{"formula": "CaS2O6", "case": "Sc substituting for Ca in a sheet, 1 in 4", "xc": "r2SCAN meta-GGA", "energy of substitution [eV]": 2.2}
{"formula": "HfTaSi", "sg": "P4/nmm", "case": "(100) surface, 5.7 Å film", "xc": "HSE06 hybrid DFT", "workfunction [eV]": 4.2}
{"formula": "plutonium oxide chloride (100)", "sg": "P4/nmm", "case": "5.9 Å film", "xc": "DFT (PBEsol)", "remark": "doubtful", "workfunction [eV]": 3.3}
{"formula": "NaBGeO4", "sg": "I-4", "xc": "DFT (PBEsol)", "K0 [GPa]": 91}
{"formula": "ordered Hf0.5Ti0.5Se2 (110)", "sg": "Imma", "case": "5.2 Å film", "xc": "r2SCAN meta-GGA", "electron affinity (EA) [eV]": 4.8}
{"formula": "CrMn3S6", "sg": "R-3", "case": "Zn_Mn (site 2 of 2), 1 in 9", "xc": "r²SCAN+rVV10", "remark": "doubtful: it includes the strain energy of another functional's geometry", "energy of substitution [eV]": 1.1}
{"formula": "IrCo4Pt (11-20)", "sg": "P-3m1", "case": "7.8 Å film", "xc": "DFT (PBEsol)", "surface energy σ [J/m²]": 2.7}
{"formula": "TaAuAl", "sg": "P4/nmm", "case": "(100) surface, 8.5 Å film", "xc": "TASK", "DOS within ~0.2 eV of EF [states/eV per atom]": 0.485}
{"formula": "KO2Cl", "sg": "Cmcm", "case": "Se_Cl, 1 in 8", "xc": "HSE06 hybrid DFT", "calculated maximum gap around the Fermi energy [eV]": 2.117, "calculated energy of the lowest unoccupied state relative to the highest occupied state [eV]": 2.117, "total spin magnetic moment of the cell [μB]": 1}
{"formula": "La2CoPdC", "sg": "P4/mmm", "case": "Zn substituting for Pd, 1 in 6", "xc": "AM05", "DOS within ~0.4 eV of EF [states/eV per atom]": 0.587}
{"formula": "ordered MgRh2Sn0.5Ge0.5", "sg": "P4/mmm", "case": "Mg_Sn[0], 32-atom cell, from the pure elements", "xc": "DFT (PBEsol)", "defect formation enthalpy ΔHf [eV]": -0.1}
{"formula": "CsCdAs (100)", "sg": "P4/nmm", "case": "6.9 Å film", "xc": "r²SCAN+rVV10", "ionisation energy [eV]": 3.1}
{"formula": "Ge5SSe3Te", "sg": "R3m", "xc": "PET-OMat-S (machine-learned potential)", "Voigt–Reuss–Hill shear modulus [GPa]": 18.91, "Young's modulus E in the Hill approximation [GPa]": 47.79, "elastic tensor component C11 [GPa]": 77.94, "elastic tensor component C12 [GPa]": 23.97, "elastic tensor component C13 [GPa]": 24.67, "elastic tensor component C33 [GPa]": 31.61}
{"formula": "Ag4Cu", "sg": "P4/mmm", "case": "(110) surface, 8.1 Å film", "xc": "DFT-LDA", "remark": "doubtful", "DOS within ~0.2 eV of EF [states/eV per atom]": 0.273}
{"formula": "Cu2CdSiSSe3", "sg": "Cm", "xc": "N12-SX", "calculated min. direct gap [eV]": 1.748}
{"formula": "Ni2CuIn", "sg": "I-4m2", "xc": "DFT-LDA", "DOS within ~0.2 eV of EF [states/eV per atom]": 0.586, "Fermi velocity averaged over the Fermi surface [10⁵ m/s]": 4.906}
{"formula": "ferroelectric lithium metaniobate", "case": "Pd_Nb, 1 in 8", "xc": "MACE-MPA-0 (machine-learned potential)", "energy of substitution [eV]": 9.8}
{"formula": "SnHgS2 (100)", "sg": "P-1", "case": "7.5 Å film", "xc": "HISS", "DOS within ~0.2 eV of EF [states/eV per atom]": 0.217}
{"formula": "In2AsSb", "sg": "I-42d", "case": "(110) surface, 6.7 Å film", "xc": "r²SCAN+SOC", "remark": "doubtful: it includes the strain energy of another functional's geometry", "surface energy σ [J/m²]": 0.5}
{"formula": "Y2ScAg", "sg": "P4/mmm", "case": "Cd_Sc, 1 in 8", "xc": "r2SCAN meta-GGA", "a-axis lattice constant [Å]": 3.575, "length of lattice vector c [Å]": 8.233, "doped-site bond distance d_avg, averaged over the 12 nearest neighbours [Å]": 3.450, "volume change per atom [%]": -1.190}
{"formula": "MgRuRhSi (110)", "sg": "F-43m", "case": "12.6 Å film", "xc": "r2SCAN meta-GGA", "surface energy σ [J/m²]": 1.9}
{"formula": "PdNiSn4 (101)", "sg": "P4/mmm", "case": "11.0 Å film", "xc": "DFT (PBEsol)", "DOS within ~0.2 eV of EF [states/eV per atom]": 0.503}
{"formula": "tetragonal zircon bismuth vanadium tetraoxide", "case": "Ru_Bi, 1 in 6", "xc": "AM05", "total spin magnetic moment of the cell [μB]": 5, "largest on-site spin moment [μB]": 3.286}
{"formula": "MnRhNiGa", "sg": "F-43m", "case": "neutral Rh vacancy, 32-atom cell", "xc": "DFT (PBEsol)", "DOS within ~0.4 eV of EF [states/eV per atom]": 0.534, "DOS spin polarization near EF [%]": -3.96, "total spin magnetic moment of the cell [μB]": 34.95, "largest on-site spin moment [μB]": 3.576}
{"formula": "double perovskite Sr2CoNbO6", "sg": "Fm-3m", "xc": "HSE06 hybrid DFT", "calculated maximum gap around the Fermi energy [eV]": 3.651, "calculated energy of the lowest unoccupied state relative to the highest occupied state [eV]": 3.651}
{"formula": "Ge3Si", "sg": "C2", "case": "neutral Si-on-Ge antisite (site 5 of 5), 24-atom cell", "xc": "r2SCAN meta-GGA", "mean outward displacement of first-shell atoms from the defect site [Å]": -0.041, "maximum host-atom displacement Δr_max [Å]": 0.072}
{"formula": "ordered Ga0.5Al0.5N", "case": "(010)-oriented film, about 8 Å thick, with B for the outermost Ga", "xc": "TASK", "ionisation energy [eV]": 5.0}
{"formula": "Ga2AlNAs2", "sg": "Cm", "case": "neutral Al vacancy, 36-atom cell, from the pure elements", "xc": "PET-OMat-S (machine-learned potential)", "defect formation enthalpy ΔHf [eV]": 3.8}
{"formula": "stannite copper zinc tin selenide", "case": "Ag_Cu, 1 in 8", "xc": "DFT (PBEsol)", "a-axis lattice constant [Å]": 5.695, "length of lattice vector c [Å]": 11.38, "doped-site bond distance d_avg, averaged over the 4 nearest neighbours [Å]": 2.563, "volume change per atom [%]": 1.593}
{"formula": "MgCd2SSe2", "sg": "Cmc2_1", "xc": "PBEsol+D3", "direction-averaged hole mass mh (harmonic mean) [mₑ]": 0.374}
{"formula": "Ag6CuPt7", "sg": "Amm2", "xc": "r2SCAN meta-GGA", "mean interatomic distance between platinum and its 8 nearest neighbouring atoms [Å]": 2.758}
{"formula": "Ca2Ag (10-10)", "sg": "P-62m", "case": "21.2 Å film", "xc": "r²SCAN+SOC", "remark": "doubtful", "DOS within ~0.2 eV of EF [states/eV per atom]": 0.757}